{"compound": "reaction Ru(cod)(CO)3* → Ru(cyclo[CCH2CH2CHCHCH2CH2CH])(CO)3* + H* on Ru(0001) precovered with 7.5 CO per nm²", "system": "1.59 nm² cell, cod: 1,5-cyclooctadiene", "method": "RPBE//rev-vdW-DF2", "remark": "a ligand is bound by another atom than usual; the reactant is unbound in this method, so this means little", "activation barrier from the adsorbed reactant [eV]": 0.95}
{"compound": "Si nitride Si-N bond cleavage by OH⁻ (Si(OH)3-NH2 cluster, aqueous phase)", "system": "2 further explicit waters, etchant at 1 mol/L, associative path", "method": "PBE0-D3(BJ)/SMD//B3LYP-D4", "remark": "this method missed its lab check; ωB97M-V's Si-N barriers are far below those from measured etch rates", "Gibbs energy barrier at 25 °C (largest rise from the reactants or any minimum reached first) [kJ/mol]": 51.2, "log10 of the Eyring rate per bond in s⁻¹ (25 °C, 1 mol/L of etchant)": 3.8}
{"compound": "cubic ZnS (F-43m) with In on 1.56% of the Zn sites (4.0×10²⁰ cm⁻³)", "system": "periodic array of neutral dopants, at the undoped r2SCAN lattice, no spin-orbit coupling", "method": "TASK on r2SCAN geometries", "remark": "not checked against measurements", "magnetic moment per dopant [μB]": 1, "magnetic moment on In [μB]": 0.21, "magnetic moment on In's neighbors [μB]": 0.36}
{"compound": "gaseous InHEt", "system": "name: ethylhydridoindium", "method": "G0W0@ωB97X-D3(BJ)//ωB97X-D3(BJ)", "remark": "not checked against measurements", "binding energy of occupied level 7 (counted from the highest, with levels of like energy grouped) [eV]": 13.4, "binding energy of occupied level 8 (counted from the highest, with levels of like energy grouped) [eV]": 14.6, "binding energy of occupied level 9 (counted from the highest, with levels of like energy grouped) [eV]": 15.2, "binding energy of occupied level 10 (counted from the highest, with levels of like energy grouped) [eV]": 20.0, "binding energy of occupied level 11 (counted from the highest, with levels of like energy grouped) [eV]": 23.6, "binding energy of occupied level 12 (counted from the highest, with levels of like energy grouped) [eV]": 24.2}
{"compound": "clean α-Al2O3(0001) surface", "system": "F atom (bonded to Ti, and to Al of the surface; one of 3 alike) of intact adsorbed TiF4, coverage 0.73 per nm²", "method": "r2SCAN on r2SCAN+rVV10 geometries", "remark": "partly dissociated, with a bond stretched by over 18%", "Bader charge of F (ground state) [e]": -0.79, "Bader charge of F (with the core hole, counting its charge) [e]": -0.02, "adsorbate's gain of Bader electrons with the core hole (which overstates the charge transfer)": 0.25}
{"compound": "gaseous PH2(OEt)", "system": "name: ethoxyphosphine", "method": "binary-encounter-Bethe (BEB) theory on G0W0 levels//ωB97X-D3(BJ)", "remark": "not checked against measurements", "total electron-impact ionization cross section at 12 eV [Å²]": 0.408, "total electron-impact ionization cross section at 15 eV [Å²]": 1.53, "total electron-impact ionization cross section at 20 eV [Å²]": 4.10, "total electron-impact ionization cross section at 30 eV [Å²]": 7.97, "total electron-impact ionization cross section at 50 eV [Å²]": 11.1, "total electron-impact ionization cross section at 70 eV [Å²]": 11.7}
{"compound": "an extra Sc atom in amorphous La2O3", "system": "Fermi level at mid-gap", "method": "DD-PBE0 on r2SCAN geometries", "remark": "not checked against measurements; a learned potential made the glass; this method may prefer other sites", "most stable charge state [e]": 3}
{"compound": "bare Ag(111) substrate", "system": "ordered monolayer of the alcohol C8H18O (R-OH → RO* + ½ H2, R = octyl)", "method": "rev-vdW-DF2", "remark": "not checked against measurements; a small difference, which magnifies errors", "reaction energy per added molecule (on going from 3.97 to 4.63 per nm², negative if favourable) [eV]": -0.5, "reaction energy per added molecule (on going from 4.63 to 5.56 per nm², negative if favourable) [eV]": -0.1}
{"compound": "HF2⁻-mediated Ge–O bond scission in the GeO2 model cluster Ge(OH)3-OGe(OH)3 in water", "system": "3 further explicit waters, etchant at 1 mol/L, associative path", "method": "r2SCAN-D4/SMD//B3LYP-D4", "remark": "this method missed its lab check", "Gibbs energy of the first intermediate relative to the separated reactants (adduct, 25 °C) [kJ/mol]": -15.7}
{"compound": "reaction Ru(chd)(CO)3* → Ru(cyclo[CH2CHCHCHCHCH])(CO)3* + H* on Al-terminated RuAl(100) precovered with 16.1 H per nm²", "system": "1.61 nm² cell, chd: 1,3-cyclohexadiene", "method": "harmonic transition-state theory on rev-vdW-DF2", "remark": "this method missed its lab check on clean surfaces' barriers; any barrier to entering the layer is left out; may be too fast, as any rise to the separated fragments isn't counted", "log10 of the reaction probability per collision from the gas (300 °C, if the layer doesn't block it)": -0.1}
{"compound": "HfO2", "space_group": "Pca21", "system": "Si on Hf's site next to Ta on Hf's site, charge -2, spin 1/2, about C1 symmetry, nucleus: Ta with 7 O at 1.99 to 2.34 Å, part of the defect and with the most spin", "method": "r2SCAN on HSE06 geometries", "remark": "the electron may be partly the host's own", "net spin on the atom (in its Voronoi cell) [electrons]": 0.690}
{"compound": "β-Si3N4(0001) (OH: 6.0 nm⁻², NH: 6.0 nm⁻²)", "system": "etch step (*N)2(*NH)SiF + HCl(g) → (*N)(*NH)SiClF + *NH (HCl breaking the Si-N back bond (to *N)), 1.50 nm² cell", "method": "r2SCAN+rVV10", "remark": "this method missed its lab check on barriers; the surface is metastable, as it has a lower form", "activation barrier (from the adsorbed state) [eV]": 1.61}
{"compound": "cubic PtAl intermetallic", "space_group": "P213, #198", "system": "freestanding (100) thin film (t = 0.73 nm), 6 atomic layers, both faces Al/Pt-terminated and cut 0.92 Å above the next Al/Pt layer, 300 K, current along the less conductive in-plane <100> axis", "method": "RPBE on rescaled r2SCAN geometries", "remark": "not checked against measurements", "ballistic conductance per width (Fermi level shifted by -0.2 eV) [G₀/nm]": 4.07, "ballistic conductance per width (Fermi level shifted by -0.1 eV) [G₀/nm]": 4.11, "ballistic conductance per width (Fermi level shifted by +0.1 eV) [G₀/nm]": 5.00, "ballistic conductance per width (Fermi level shifted by +0.2 eV) [G₀/nm]": 4.99}
{"compound": "cubic Y2O3", "space_group": "Ia-3, #206", "system": "complex of hafnium incorporated on the yttrium sublattice and interstitial oxygen, charge 0, spin 1/2, on the Y site with 6 O at a mean 2.28 Å, about C1 symmetry, nucleus: O with 1 Hf at 2.14 Å and 3 Y at 2.22 to 2.34 Å, 2.51 Å from the atom with the most spin", "method": "DD-PBE0 on HSE06 geometries", "remark": "this charge is never the stable one", "isotropic ¹⁷O hyperfine coupling a [MHz]": -3.61, "axial ¹⁷O hyperfine coupling b (A∥ = a + 2b) [MHz]": -3.27, "quadrupole coupling eQVzz/h of ¹⁷O [MHz]": -1.85, "net spin on the atom (in its Voronoi cell) [electrons]": 0.015}
{"compound": "bimolecular gas-phase insertion step GeH2 + InCl3 → In(GeH2Cl)Cl2", "method": "ωB97M-V//ωB97X-D3(BJ)", "reaction enthalpy at 298 K [kJ/mol]": -178.3, "Gibbs energy of reaction at 100 °C and 1 bar [kJ/mol]": -124.9, "Gibbs energy of reaction at 200 °C and 1 bar [kJ/mol]": -109.8, "Gibbs energy of reaction at 300 °C and 1 bar [kJ/mol]": -94.6, "Gibbs energy of reaction at 400 °C and 1 bar [kJ/mol]": -79.6}
{"compound": "Si2H6 adsorbed on Si-terminated Mo3Si(110) precovered with 14.8 F per nm²", "system": "1.35 nm² cell", "method": "r2SCAN+rVV10//rev-vdW-DF2", "remark": "the same calculation in rev-vdW-DF2 missed its lab check on clean surfaces; the surface itself rearranges; the layer rearranges into a lower form than its reference; it may split as it lands; an adsorbate has partly split; may include a further rebuilding of the surface; it binds differently on the clean surface", "change in adsorption energy from the clean surface (positive if weaker) [eV]": 1.54}